Computed values

Task: estimate the r2SCAN result for InTi4N5 (C2/m).
Answer: computed band gap 0.00 eV